DFT results

PdNi3 (space group R-3m), (10-10) surface, 3.7 Å film | PBEsol+SOC | DOS within ~0.2 eV of EF 1.931 states/eV per atom | largest atomic spin magnetic moment 0.841 μ_B | maximum absolute site-resolved orbital moment m_orb 0.097 μ_B
Ti5Fe4Ga (space group P4/mmm, no. 123), (101) surface, slab thickness = 8.6 Å | HSE06 | DOS within ~0.2 eV of EF 0.369 states/eV per atom
Tb2O2Te (space group I4/mmm, no. 139), (101) surface, slab thickness = 7.4 Å | PBEsol | DOS within ~0.2 eV of EF 2.447 states/eV per atom | spin polarisation of the electronic states near the Fermi level -99.91 % | largest atomic spin magnetic moment 5.788 μ_B
CaNi3Sb2 (space group C2/m, no. 12), (100) surface, slab thickness = 14.2 Å | TASK | DOS within ~0.2 eV of EF 0.614 states/eV per atom
Y4N3 (space group I4/mmm) | PBEsol | DOS within ~0.2 eV of EF 0.347 states/eV per atom
MgZn6Ga2 (space group Immm, no. 71), (010) surface, slab thickness = 3.7 Å | PBEsol | DOS within ~0.2 eV of EF 0.445 states/eV per atom
BaMgAu2Zn, (100) slab, roughly 9 Å in thickness, outermost Au sites occupied by Pd | HISS | DOS within ~0.2 eV of EF 0.407 states/eV per atom
Y6N5F, (010) slab, thickness ≈ 10 Å, indexed as {110} in the underlying cubic cell | HSE06 | DOS within ~0.2 eV of EF 0.194 states/eV per atom